Relaxed structures from a DFT study of the B20 CoSi(001) / 4 atomic planes of hcp Ru(0001) / B20 CoSi(001) junction

They can include metastable forms and reference structures, such as a clean host or a free molecule. Learned potentials proposed many of the starting structures, and made any amorphous part.

One of the parted halves (50 Co and 50 Si atoms), relaxed in r2SCAN with the first 40 atoms held:
100
Lattice="9.7831 0 0 -0.125 9.7807 0 0 0 43" pbc="T T F"
Co 6.111 0.409 6.5
Si 0.419 0.754 6.546
Co 2.172 2.365 6.5
Si 6.264 2.711 6.546
Co 8.017 4.321 6.5
Si 2.326 4.667 6.546
Co 4.079 6.278 6.5
Si 8.171 6.623 6.546
Co 0.141 8.234 6.5
Si 4.232 8.579 6.546
Si 4.079 1.367 7.367
Co 8.21 1.793 7.416
Si 0.141 3.324 7.367
Co 4.272 3.749 7.416
Si 5.986 5.28 7.367
Co 0.334 5.705 7.416
Si 2.048 7.236 7.367
Co 6.179 7.661 7.416
Si 7.892 9.192 7.367
Co 2.24 9.618 7.416
Co 0.001 -0.001 8.694
Si 1.754 1.61 8.741
Co 5.846 1.955 8.694
Si 7.599 3.566 8.741
Co 1.908 3.911 8.694
Si 3.661 5.522 8.741
Co 7.752 5.867 8.694
Si 9.505 7.478 8.741
Co 3.814 7.824 8.694
Si 5.567 9.434 8.741
Co 3.746 0.571 9.61
Si 7.877 0.997 9.561
Co 9.591 2.527 9.61
Si 3.939 2.953 9.561
Co 5.653 4.484 9.61
Si 0.001 4.909 9.561
Co 1.714 6.44 9.61
Si 5.845 6.865 9.561
Co 7.559 8.396 9.61
Si 1.907 8.822 9.561
Co 6.106 0.406 10.894
Si 0.416 0.751 10.941
Co 2.168 2.362 10.894
Si 6.261 2.707 10.941
Co 8.013 4.318 10.894
Si 2.323 4.663 10.941
Co 4.074 6.274 10.894
Si 8.168 6.619 10.941
Co 0.136 8.23 10.894
Si 4.229 8.575 10.941
Si 4.075 1.369 11.754
Co 8.207 1.79 11.797
Si 0.137 3.325 11.754
Co 4.268 3.747 11.797
Si 5.982 5.281 11.754
Co 0.33 5.703 11.797
Si 2.044 7.237 11.754
Co 6.175 7.659 11.797
Si 7.889 9.193 11.754
Co 2.237 9.615 11.797
Co 9.77 0.002 13.086
Si 1.749 1.602 13.146
Co 5.832 1.958 13.086
Si 7.594 3.558 13.146
Co 1.894 3.914 13.086
Si 3.656 5.514 13.146
Co 7.739 5.87 13.086
Si 9.501 7.47 13.146
Co 3.8 7.827 13.086
Si 5.562 9.427 13.146
Co 3.759 0.582 13.968
Si 7.875 1.004 13.955
Co 9.604 2.538 13.968
Si 3.937 2.961 13.955
Co 5.665 4.494 13.968
Si -0.001 4.917 13.955
Co 1.727 6.45 13.968
Si 5.844 6.873 13.955
Co 7.572 8.406 13.968
Si 1.905 8.829 13.955
Co 6.075 0.44 15.257
Co 2.137 2.396 15.257
Co 7.982 4.352 15.257
Co 4.044 6.308 15.257
Co 0.105 8.264 15.257
Si 0.412 0.781 15.483
Si 6.256 2.737 15.483
Si 2.318 4.693 15.483
Si 8.163 6.649 15.483
Si 4.225 8.606 15.483
Co 8.249 1.814 16.047
Co 4.311 3.77 16.047
Co 0.373 5.726 16.047
Co 6.218 7.682 16.047
Co 2.28 9.638 16.047
Si 4.087 1.464 16.091
Si 0.149 3.42 16.091
Si 5.994 5.376 16.091
Si 2.056 7.332 16.091
Si 7.9 9.289 16.091

One of the parted halves (50 Co and 50 Si atoms, net moment 5 μB), relaxed in r2SCAN with the first 40 atoms held:
100
Lattice="9.7831 0 0 -0.125 9.7807 0 0 0 43" pbc="T T F"
Co 6.111 0.409 6.5
Si 0.419 0.754 6.546
Co 2.172 2.365 6.5
Si 6.264 2.711 6.546
Co 8.017 4.321 6.5
Si 2.326 4.667 6.546
Co 4.079 6.278 6.5
Si 8.171 6.623 6.546
Co 0.141 8.234 6.5
Si 4.232 8.579 6.546
Si 4.079 1.367 7.367
Co 8.21 1.793 7.416
Si 0.141 3.324 7.367
Co 4.272 3.749 7.416
Si 5.986 5.28 7.367
Co 0.334 5.705 7.416
Si 2.048 7.236 7.367
Co 6.179 7.661 7.416
Si 7.892 9.192 7.367
Co 2.24 9.618 7.416
Co 0.001 -0.001 8.694
Si 1.754 1.61 8.741
Co 5.846 1.955 8.694
Si 7.599 3.566 8.741
Co 1.908 3.911 8.694
Si 3.661 5.522 8.741
Co 7.752 5.867 8.694
Si 9.505 7.478 8.741
Co 3.814 7.824 8.694
Si 5.567 9.434 8.741
Co 3.746 0.571 9.61
Si 7.877 0.997 9.561
Co 9.591 2.527 9.61
Si 3.939 2.953 9.561
Co 5.653 4.484 9.61
Si 0.001 4.909 9.561
Co 1.714 6.44 9.61
Si 5.845 6.865 9.561
Co 7.559 8.396 9.61
Si 1.907 8.822 9.561
Co 6.112 0.409 10.905
Si 0.424 0.758 10.945
Co 2.185 2.379 10.902
Si 6.271 2.71 10.944
Co 8.017 4.323 10.902
Co 4.082 6.278 10.907
Si 8.176 6.627 10.945
Co 0.145 8.233 10.898
Si 4.232 8.58 10.948
Si 2.325 4.676 10.954
Si 5.985 5.281 11.75
Si 4.077 1.364 11.758
Co 8.217 1.797 11.818
Si 0.142 3.33 11.757
Co 4.268 3.753 11.836
Co 0.332 5.709 11.812
Si 2.045 7.243 11.758
Co 6.181 7.665 11.83
Si 7.892 9.195 11.752
Co 2.237 9.624 11.813
Co 9.755 0.003 13.09
Co 5.814 1.967 13.092
Co 1.89 3.91 13.098
Co 7.72 5.876 13.088
Co 3.791 7.828 13.098
Si 1.757 1.601 13.16
Si 7.601 3.558 13.16
Si 3.653 5.522 13.166
Si 9.509 7.47 13.16
Si 5.56 9.431 13.162
Co 3.76 0.578 13.995
Si 7.878 1.01 13.975
Co 9.614 2.522 13.978
Si 3.938 2.954 13.988
Co 5.67 4.476 13.982
Si -0.002 4.913 13.971
Co 1.725 6.446 13.987
Si 5.842 6.87 13.984
Co 7.577 8.386 13.984
Si 1.907 8.828 13.976
Co 6.094 0.455 15.252
Co 2.145 2.41 15.266
Co 7.986 4.371 15.256
Co 4.057 6.321 15.266
Co 0.114 8.284 15.263
Si 0.388 0.805 15.547
Si 6.233 2.757 15.547
Si 2.303 4.721 15.537
Si 8.136 6.674 15.553
Si 4.205 8.632 15.554
Co 8.232 1.831 16.114
Si 0.125 3.41 16.147
Co 4.295 3.79 16.119
Co 0.355 5.745 16.107
Si 2.046 7.318 16.147
Co 6.2 7.707 16.112
Co 2.259 9.657 16.11
Si 4.083 1.456 16.153
Si 5.984 5.37 16.151
Si 7.886 9.275 16.155

One of the parted halves (50 Co, 60 Ru and 50 Si atoms), relaxed in r2SCAN with the first 40 atoms held:
160
Lattice="9.7831 0 0 -0.125 9.7807 0 0 0 43" pbc="T T F"
Si 7.182 0.256 33.043
Co 1.49 0.601 32.997
Si 3.243 2.212 33.043
Co 7.335 2.558 32.997
Si 9.088 4.168 33.043
Co 3.397 4.514 32.997
Si 5.15 6.125 33.043
Co 9.242 6.47 32.997
Si 1.212 8.081 33.043
Co 5.303 8.426 32.997
Co 5.235 1.174 33.913
Si 9.366 1.599 33.863
Co 1.297 3.13 33.913
Si 5.428 3.556 33.863
Co 7.142 5.086 33.913
Si 1.49 5.512 33.863
Co 3.204 7.042 33.913
Si 7.335 7.468 33.863
Co 9.049 8.998 33.913
Si 3.397 9.424 33.863
Co 7.6 1.012 35.191
Si 1.909 1.357 35.237
Co 3.662 2.968 35.191
Si 7.753 3.313 35.237
Co 9.506 4.924 35.191
Si 3.815 5.269 35.237
Co 5.568 6.88 35.191
Si 9.66 7.225 35.237
Co 1.63 8.836 35.191
Si 5.722 9.181 35.237
Si 9.507 0.014 36.058
Co 3.855 0.439 36.107
Si 5.569 1.97 36.058
Co 9.7 2.395 36.107
Si 1.63 3.926 36.058
Co 5.761 4.352 36.107
Si 7.475 5.882 36.058
Co 1.823 6.308 36.107
Si 3.537 7.838 36.058
Co 7.668 8.264 36.107
Ru 6.096 0.392 18.216
Ru 3.468 1.026 18.208
Ru 0.837 1.687 18.206
Ru 8.022 2.339 18.24
Ru 5.399 2.988 18.224
Ru 2.787 3.643 18.204
Ru 0.153 4.281 18.216
Ru 7.326 4.956 18.235
Ru 4.723 5.595 18.226
Ru 2.095 6.235 18.212
Ru 9.245 6.9 18.223
Ru 6.65 7.554 18.236
Ru 4.026 8.197 18.206
Ru 1.406 8.852 18.205
Ru 8.562 9.5 18.229
Ru 1.948 0.586 20.244
Ru 3.899 2.542 20.244
Ru 0.578 5.809 20.25
Ru 2.528 7.756 20.238
Ru 4.471 9.706 20.245
Ru 9.131 1.239 20.267
Ru 6.503 1.888 20.286
Ru 1.28 3.186 20.257
Ru 8.44 3.861 20.28
Ru 5.837 4.5 20.28
Ru 3.21 5.133 20.262
Ru 7.748 6.459 20.298
Ru 5.144 7.101 20.278
Ru 9.667 8.402 20.267
Ru 7.065 9.061 20.288
Ru 3.469 1.002 22.306
Ru 0.224 4.292 22.341
Ru 2.103 6.245 22.327
Ru 1.41 8.825 22.325
Ru 6.096 0.375 22.421
Ru 0.851 1.712 22.377
Ru 8.024 2.328 22.38
Ru 5.405 2.999 22.414
Ru 2.773 3.588 22.388
Ru 4.724 5.567 22.41
Ru 9.246 6.896 22.434
Ru 6.648 7.542 22.446
Ru 4.026 8.208 22.362
Ru 8.584 9.513 22.409
Ru 7.331 4.973 22.464
Ru 1.989 0.552 24.356
Ru 3.92 2.43 24.385
Ru 8.516 3.877 24.396
Ru 3.139 5.118 24.435
Ru 0.648 5.811 24.442
Ru 5.054 7.074 24.425
Ru 9.114 1.26 24.547
Ru 6.528 1.89 24.489
Ru 2.537 7.741 24.468
Ru -0.034 8.481 24.509
Ru 4.427 9.702 24.512
Ru 7.134 9.121 24.553
Ru 5.845 4.486 24.664
Ru 7.752 6.443 24.729
Ru 1.301 3.205 24.865
Si 1.939 1.497 26.496
Co 3.66 3.16 26.544
Si 7.655 3.3 26.469
Co 9.471 4.863 26.504
Si 4.033 5.436 26.532
Si 9.673 7.178 26.45
Co 1.674 8.889 26.485
Si 5.759 9.263 26.515
Co 7.577 0.995 26.589
Co 5.767 6.893 26.614
Si 3.673 7.91 26.835
Si 9.564 0.013 26.872
Si 5.562 2.009 27.019
Si 1.644 4.014 27.188
Si 7.562 5.804 27.23
Co 1.937 6.382 27.234
Co 3.878 0.489 27.293
Co 9.695 2.408 27.308
Co 7.767 8.277 27.331
Co 5.81 4.344 27.432
Co 1.479 0.612 28.562
Si 3.261 2.243 28.645
Co 7.309 2.527 28.634
Co 3.395 4.577 28.627
Co 9.269 6.469 28.624
Si 1.228 8.084 28.611
Co 5.284 8.43 28.616
Si 7.183 0.218 28.685
Si 9.082 4.136 28.671
Si 5.171 6.139 28.712
Si 9.367 1.567 29.425
Si 1.493 5.542 29.432
Si 7.342 7.459 29.443
Si 3.386 9.414 29.416
Co 5.23 1.158 29.536
Co 1.305 3.123 29.504
Si 5.43 3.53 29.499
Co 3.213 7.034 29.543
Co 9.079 8.968 29.527
Co 7.166 5.062 29.556
Co 7.606 1.003 30.806
Si 1.907 1.354 30.828
Co 3.653 2.969 30.81
Co 9.521 4.924 30.796
Co 5.581 6.889 30.824
Co 1.637 8.842 30.786
Si 5.715 9.18 30.847
Si 7.761 3.297 30.855
Si 3.818 5.276 30.863
Si 9.669 7.226 30.85
Si 9.511 0.009 31.657
Co 3.842 0.438 31.71
Si 5.563 1.961 31.668
Co 9.702 2.388 31.706
Si 1.628 3.923 31.657
Co 5.761 4.346 31.722
Si 7.48 5.88 31.674
Co 1.82 6.309 31.718
Si 3.531 7.844 31.665
Co 7.666 8.262 31.714

One of the parted halves (50 Co, 60 Ru and 50 Si atoms, net moment 6.2 μB), relaxed in r2SCAN with the first 40 atoms held:
160
Lattice="9.7831 0 0 -0.125 9.7807 0 0 0 43" pbc="T T F"
Si 7.182 0.256 33.043
Co 1.49 0.601 32.997
Si 3.243 2.212 33.043
Co 7.335 2.558 32.997
Si 9.088 4.168 33.043
Co 3.397 4.514 32.997
Si 5.15 6.125 33.043
Co 9.242 6.47 32.997
Si 1.212 8.081 33.043
Co 5.303 8.426 32.997
Co 5.235 1.174 33.913
Si 9.366 1.599 33.863
Co 1.297 3.13 33.913
Si 5.428 3.556 33.863
Co 7.142 5.086 33.913
Si 1.49 5.512 33.863
Co 3.204 7.042 33.913
Si 7.335 7.468 33.863
Co 9.049 8.998 33.913
Si 3.397 9.424 33.863
Co 7.6 1.012 35.191
Si 1.909 1.357 35.237
Co 3.662 2.968 35.191
Si 7.753 3.313 35.237
Co 9.506 4.924 35.191
Si 3.815 5.269 35.237
Co 5.568 6.88 35.191
Si 9.66 7.225 35.237
Co 1.63 8.836 35.191
Si 5.722 9.181 35.237
Si 9.507 0.014 36.058
Co 3.855 0.439 36.107
Si 5.569 1.97 36.058
Co 9.7 2.395 36.107
Si 1.63 3.926 36.058
Co 5.761 4.352 36.107
Si 7.475 5.882 36.058
Co 1.823 6.308 36.107
Si 3.537 7.838 36.058
Co 7.668 8.264 36.107
Ru 6.106 0.407 18.184
Ru 3.475 1.039 18.175
Ru 0.847 1.701 18.171
Ru 8.029 2.351 18.208
Ru 5.407 3.001 18.192
Ru 2.796 3.654 18.17
Ru 0.161 4.294 18.182
Ru 7.337 4.97 18.202
Ru 4.733 5.608 18.193
Ru 2.104 6.248 18.179
Ru 9.252 6.913 18.188
Ru 6.657 7.567 18.204
Ru 4.034 8.209 18.173
Ru 1.416 8.866 18.172
Ru 8.572 9.513 18.196
Ru 1.957 0.599 20.209
Ru 9.139 1.253 20.233
Ru 3.908 2.556 20.212
Ru 1.288 3.201 20.224
Ru 8.448 3.873 20.245
Ru 5.846 4.512 20.248
Ru 3.22 5.144 20.228
Ru 0.586 5.821 20.215
Ru 5.152 7.114 20.246
Ru 2.538 7.768 20.203
Ru -0.108 8.414 20.234
Ru 4.479 9.719 20.214
Ru 6.511 1.901 20.254
Ru 7.756 6.472 20.263
Ru 7.073 9.073 20.255
Ru 3.476 1.016 22.274
Ru 0.862 1.725 22.34
Ru 8.032 2.343 22.344
Ru 0.233 4.306 22.306
Ru 2.111 6.254 22.291
Ru 4.035 8.223 22.33
Ru 1.419 8.838 22.287
Ru 6.102 0.384 22.39
Ru 5.414 3.012 22.383
Ru 2.783 3.601 22.353
Ru 7.339 4.987 22.432
Ru 4.732 5.579 22.377
Ru 9.255 6.906 22.395
Ru 6.658 7.554 22.413
Ru 8.593 9.526 22.375
Ru 1.992 0.565 24.319
Ru 3.926 2.445 24.355
Ru 8.528 3.89 24.362
Ru 3.145 5.129 24.402
Ru 0.657 5.819 24.409
Ru 5.064 7.09 24.394
Ru 2.539 7.754 24.419
Ru 9.121 1.274 24.505
Ru 6.532 1.898 24.455
Ru -0.022 8.489 24.476
Ru 7.144 9.129 24.519
Ru 4.434 9.714 24.493
Ru 5.855 4.499 24.646
Ru 7.759 6.455 24.703
Ru 1.304 3.213 24.867
Si 7.659 3.321 26.429
Si 9.686 7.183 26.415
Si 1.968 1.493 26.461
Co 3.66 3.164 26.528
Co 9.483 4.873 26.485
Si 4.041 5.432 26.499
Co 1.686 8.898 26.462
Si 5.775 9.279 26.478
Co 7.59 1.016 26.563
Co 5.785 6.881 26.59
Si 3.694 7.925 26.725
Si 9.565 0.012 26.763
Si 5.567 2.03 26.925
Si 1.654 4.027 27.167
Si 7.581 5.805 27.203
Co 1.962 6.393 27.22
Co 3.894 0.503 27.302
Co 9.701 2.42 27.291
Co 7.761 8.294 27.326
Co 5.828 4.361 27.424
Co 1.451 0.62 28.538
Si 3.264 2.262 28.625
Co 7.295 2.539 28.613
Co 3.39 4.594 28.61
Co 9.269 6.496 28.599
Si 1.228 8.092 28.575
Co 5.282 8.441 28.578
Si 7.181 0.233 28.654
Si 9.083 4.157 28.651
Si 5.169 6.147 28.697
Si 9.363 1.584 29.42
Si 1.49 5.559 29.418
Si 7.338 7.46 29.431
Si 3.393 9.416 29.403
Co 5.243 1.153 29.529
Co 1.303 3.124 29.477
Si 5.424 3.545 29.488
Co 7.167 5.06 29.548
Co 3.217 7.04 29.531
Co 9.084 8.964 29.531
Co 7.6 1.017 30.775
Si 1.9 1.371 30.817
Co 3.648 2.977 30.793
Co 9.526 4.932 30.784
Co 5.576 6.899 30.807
Si 9.669 7.224 30.844
Co 1.634 8.868 30.753
Si 5.714 9.179 30.836
Si 7.759 3.311 30.852
Si 3.814 5.281 30.851
Si 1.628 3.932 31.643
Si 9.507 0.024 31.651
Co 3.83 0.444 31.702
Si 5.558 1.976 31.66
Co 9.698 2.394 31.704
Co 5.753 4.353 31.717
Si 7.477 5.889 31.665
Co 1.82 6.322 31.712
Si 3.532 7.852 31.654
Co 7.663 8.275 31.699
